Mn2Fe3Pt2Ni3 (P4mm), (110) surface, 7.3 Å film by hybrid DFT (HSE06) (remark: not the ground state) → density of states within about 0.2 eV of the Fermi level 0.235 states/eV per atom, spin polarisation near the Fermi level 3.81 %, largest spin moment on one atom 4.588 μB
ScSbTe (No. 62), (001) facet, t_film = 14.5 Å by DFT (PBEsol) → electron affinity 4.09 eV
Fe2NiGa (P4/mmm), neutral Ga vacancy, 32-atom cell by DFT (r2SCAN) → density of states within about 0.4 eV of the Fermi level 0.614 states/eV per atom, spin polarisation near the Fermi level -54.20 %, net spin moment of the cell 44.63 μB, largest spin moment on one atom 2.761 μB
CrGe, (10-10) film, about 12 Å thick, with Ga for the outermost Ge by DFT (PBEsol) → density of states within about 0.2 eV of the Fermi level 0.766 states/eV per atom
AuNiBaP (No. 129) by PET-OMat-S (machine-learned potential) → bulk modulus 63 GPa
Zn2CuPt2Ti2Mg (No. 115) by DFT (r2SCAN) → lattice constant a 4.353 Å, lattice constant c 6.200 Å
MgBa3O (No. 221) by DFT (LDA) → density of states within about 0.4 eV of the Fermi level 0.885 states/eV per atom
Rh6Sc2B (No. 225), (111) facet, t_film = 4.6 Å by HSEsol (remark: doubtful: it includes the strain energy of another functional's geometry) → surface energy 2.44 J/m²